Computed values

rhombohedral ScInN2 (space group R3m) by PET-OMat-S+D3(BJ) (machine-learned potential) => GH 46.20 GPa, VRH-averaged elastic modulus E 124.2 GPa, second-order elastic constant C11 216.3 GPa, second-order elastic constant C12 103.7 GPa, second-order elastic constant C13 84.63 GPa, second-order elastic constant C33 219.3 GPa
perovskite cesium cadmium fluoride, +2% biaxial strain in the (001) plane by rSCAN => strain energy per atom 4.327 meV atom⁻¹, mean in-plane stress σ∥ (positive = tensile) 2.356 GPa
lonsdaleite (carbon) (space group P6_3/mmc) by PBEsol (remark: without LO-TO splitting) => highest Γ-point phonon frequency 1310 cm⁻¹ [lab value: C (diamond, Fd-3m): highest zone-centre phonon = 1332 cm⁻¹ (single crystal, T2g, Raman)]
hexagonal Ag3Cu3Sn2 (space group P-6m2) by PBEsol => lowest optical-branch frequency at the BZ center (negative for an imaginary mode) 57.60 cm⁻¹